Calculated properties

formula  symmetry  case  theory  remark  result
La5Y3Sb8  No. 166  neutral Y on the La site (site 1 of 3), simulation box of 32 atoms  BLYP  -  theoretical occupied-unoccupied gap 0.000 eV
In3Ga5Sb8  No. 25  -  PBEsol  -  theoretical occupied-unoccupied gap 0.000 eV
LuVO4  No. 15  Pd replacing Lu, on 1 of 4 sublattice sites  WC  -  theoretical occupied-unoccupied gap 0.362 eV
Ga4N3P  No. 121  C replacing N (site 2 of 2), 8.33% C doping  HSE06  -  theoretical occupied-unoccupied gap 0.000 eV; net spin magnetisation per cell 1 μB; max. atomic spin moment ms 0.321 μB
Hg2ZnSeTe2  No. 156  neutral Hg monovacancy (next to 1 Se and 3 Te), simulation box of 24 atoms  optB88-vdW  -  theoretical occupied-unoccupied gap 0.000 eV
TlCuMnSe2  No. 119  neutral Se monovacancy, simulation box of 25 atoms  optB88-vdW  not the ground state; doubtful: the moment doesn't fit the electron count, so bands are partly filled on this k-mesh  theoretical occupied-unoccupied gap 0.000 eV
PtSe2  No. 166  Bi replacing Pt, on 1 of 8 sublattice sites  optB88-vdW  -  theoretical occupied-unoccupied gap 0.000 eV
InGa5Al2Sb8  No. 1  neutral Ga interstitial, simulation box of 32 atoms  PBEsol  -  theoretical occupied-unoccupied gap 0.000 eV